First-principles data

[transition-state theory on rev-vdW-DF2//r2SCAN+rVV10] Cu (111), bare, reaction RuO4 → RuO3* + O* at a full inhibitor layer of isopropanol (bound by iPrOH → C3H7O* + ½ H2; 3.4 per nm²), supercell area 1.48 nm², p_gas = 10 Pa (remark: not checked against measurements; the inhibitors move aside, over an unknown barrier; the product can fall back, so it assumes a further step that takes 1 s; with estimated vibrations): base-10 logarithm of the per-site net rate in s⁻¹ at 150 °C, assuming no competing reactions = -2.8, base-10 logarithm of the per-site net rate in s⁻¹ at 250 °C, assuming no competing reactions = -2.1, base-10 logarithm of the per-site net rate in s⁻¹ at 350 °C, assuming no competing reactions = -1.7
[transition-state theory on HSE06-D3(BJ)//r2SCAN+rVV10] amorphous HfO2 with 6.7 F per nm², reaction Ru(tmm)(CO)3 → Ru(tmm)(CO)2* + CO (Ru(tmm)(CO)3 = tricarbonyl(trimethylenemethane)ruthenium) at a full inhibitor layer of aniline (bound by aniline → aniline*; 3.3 per nm²), 1.19 nm² cell, gas at 10 Pa (remark: not checked against measurements; from a constrained structure, not a true saddle; one patch of a glass that a learned potential made; the slab has a lower form; with estimated vibrations): base-10 logarithm of the per-site net rate in s⁻¹ at 150 °C, assuming no competing reactions = -25.3, base-10 logarithm of the per-site net rate in s⁻¹ at 250 °C, assuming no competing reactions = -20.7, base-10 logarithm of the per-site net rate in s⁻¹ at 350 °C, assuming no competing reactions = -17.5
[transition-state theory on rev-vdW-DF2//r2SCAN+rVV10] a-Si3N4 surface bearing 4.3 NH2 groups and 4.3 NH groups per nm², reaction N-H* + Cu(hfac)2 → N-Cu(hfac)* + Hhfac (Cu(hfac)2 = bis(hexafluoroacetylacetonato)copper), supercell area 2.33 nm², p_gas = 10 Pa (remark: this method missed its lab check on sticking probabilities; a lower, reacted state exists; an unconfirmed saddle; its edge-sharing tetrahedra may be unusually reactive; one patch of a glass that a learned potential made; the saddle may be that of another motion; the slab has a lower form; with estimated vibrations): base-10 logarithm of the per-site net rate in s⁻¹ at 150 °C, assuming no competing reactions = -0.6, base-10 logarithm of the per-site net rate in s⁻¹ at 250 °C, assuming no competing reactions = -0.7, base-10 logarithm of the per-site net rate in s⁻¹ at 350 °C, assuming no competing reactions = -1.0, base-10 logarithm of the per-site net rate in s⁻¹ at 450 °C, assuming no competing reactions = -1.1
[transition-state theory on rev-vdW-DF2//r2SCAN+rVV10] model native oxide of Mo: a-MoO3, 4.1 OH nm⁻², reaction O-H* + Mo(MeCp)(CO)2(NO) → O-Mo(CO)2(NO)* + MeCpH (Mo(MeCp)(CO)2(NO) = dicarbonyl(methylcyclopentadienyl)(nitrosyl)molybdenum), supercell area 1.46 nm², p_gas = 10 Pa (remark: this method missed its lab check on sticking probabilities; a higher saddle may lie on the way; a lower path may exist; a spin crossing wasn't calculated; a structure isn't fully relaxed; one patch of a glass that a learned potential made; with estimated vibrations): base-10 logarithm of the per-site net rate in s⁻¹ at 150 °C, assuming no competing reactions = -7.1, base-10 logarithm of the per-site net rate in s⁻¹ at 250 °C, assuming no competing reactions = -6.3, base-10 logarithm of the per-site net rate in s⁻¹ at 350 °C, assuming no competing reactions = -5.6, base-10 logarithm of the per-site net rate in s⁻¹ at 450 °C, assuming no competing reactions = -5.2